formula	symmetry	method	excess enthalpy over a mechanical mixture of R3m Ga3AlP2Sb2 and R3m Ga3BP2Sb2 [meV per atom]
Ga6AlBP4Sb4	Cm, #8	DFT (PBEsol)	1.689